SnCo2Sc2 (C2/c, monoclinic) was studied in r²SCAN, where its average volume per atom equals 17.3 Å³/atom.
Within r²SCAN, FePt5Cu2 (I4/mmm) is found to have an ε″ (interband, 0.5 eV) of 97, an ε″ (interband, 0.75 eV) of 78, an ε″ (interband, 1 eV) of 75, an ε″ (interband, 1.25 eV) of 54, an ε″ (interband, 1.5 eV) of 43 and an ε″ (interband, 2 eV) of 30.
Within r²SCAN+U+rVV10, Cs2NiAuBr6 (I4/mmm) is found to have a hole effective mass mh* in the (001) plane of 0.31 m0.
Within r²SCAN+rVV10, CrCuCaTe3 (P21/m, monoclinic) is found to have an elastic constant C44 of 24.4 GPa, an elastic constant C55 of 21.1 GPa, an elastic constant C66 of 36.5 GPa, an elastic constant C15 of -1.4 GPa, an elastic constant C25 of -2.5 GPa and an elastic constant C35 of 6.6 GPa.
Within r²SCAN+rVV10, UAuRbTe3 (Cmcm, orthorhombic) is found to have a uranium 5f band centre (filled states only, valence band top at zero) of -0.60 eV, a Te 5s electron count per atom (filled states) of 1.7, a tellurium 5s band centre (filled states only, valence band top at zero) of -10.84 eV, a Te 5p electron count per atom (filled states) of 4.5 and a tellurium 5p band centre (filled states only, valence band top at zero) of -2.28 eV.
Ru2TbCP (Cmcm, orthorhombic) was studied in r²SCAN, where its electronic DOS at the Fermi energy equals 0.30 per eV per atom.
Zn5Rh2 (R-3m, rhombohedral) was studied in r²SCAN, where its ε″ (interband, 0.5 eV) equals 17, its ε″ (interband, 0.75 eV) equals 27, its ε″ (interband, 1 eV) equals 27, its ε″ (interband, 1.25 eV) equals 24, its ε″ (interband, 1.5 eV) equals 22 and its ε″ (interband, 2 eV) equals 14.
Within r²SCAN, SrAlGe (P63/mmc) is found to have a PDOS(EF) of strontium 4d orbitals per eV per atom of Sr of 0.65, a PDOS(EF) of aluminum 3p orbitals per eV per atom of Al of 0.32, a PDOS(EF) of germanium 4s orbitals per eV per atom of Ge of 0.021 and a PDOS(EF) of germanium 4p orbitals per eV per atom of Ge of 0.20.
Within r²SCAN, Cu5CaP2 (Immm, orthorhombic) is found to have a reflectivity for light of wavelength 450 nm of 40 %, a reflectivity for light of wavelength 550 nm of 33 %, a reflectivity for light of wavelength 633 nm of 28 % and a reflectivity for light of wavelength 650 nm of 30 %.
ZnB2O4 (C2/c, monoclinic) was studied in r²SCAN shifted to the HSE06 gap, where its refractive index in the long-wavelength limit equals 1.75, its high-frequency dielectric constant equals 3.05, its refractive index n (λ = 589 nm) equals 1.76, its optical birefringence (λ → ∞) equals 0.025, its 589 nm birefringence equals 0.027 and its Abbe coefficient equals 85. In experiments on ZnB2O4 (phase not stated), the refractive index is 1.673 (at 589 nm, greatest principal value).
Within r²SCAN, Co2SrAsN (Cmcm, orthorhombic) is found to have a calculated band gap of 0.00 eV.
CdMg2K3Cl9 (P-3m1, trigonal) was studied in r²SCAN+rVV10, where its conduction-band effective mass equals 0.40 m0.
Within r²SCAN, Ga3Mg9Ca (C2/m, monoclinic) is found to have an unscreened plasma frequency of 5.16 eV, a Fermi velocity vF (rms) of 7.47 ×10⁵ m/s, a ρ0 × λ of 15.1 ×10⁻¹⁶ Ω m², a minimum plasma frequency of 4.58 eV, a maximum plasma energy ħω_p of 6.15 eV and a ρλ product along the best axis of 12.0 ×10⁻¹⁶ Ω m².
Within r²SCAN, SnNbTa (I4mm, tetragonal) is found to have an average Bader volume per Ta atom of 18.5 Å³, an average Bader volume per Nb atom of 17.2 Å³ and an average Bader volume per Sn atom of 21.4 Å³.
Within r²SCAN, AlPdCaSi2 (I-4m2, tetragonal) is found to have a shortest Si–Si bond length of 2.35 angstrom, a first-neighbor distance r(Al–Si) of 2.51 angstrom, a first-neighbor distance r(Pd–Si) of 2.51 angstrom and a first-neighbor distance r(Ca–Si) of 3.12 angstrom.
Within r²SCAN, Ga2Pd2MgY (P-3m1, trigonal) is found to have an elastic constant C11 of 185 GPa, an elastic constant C12 of 95.4 GPa, an elastic constant C13 of 64.6 GPa, an elastic constant C33 of 112 GPa, an elastic constant C44 of 27.8 GPa and an elastic constant C14 of 14.9 GPa.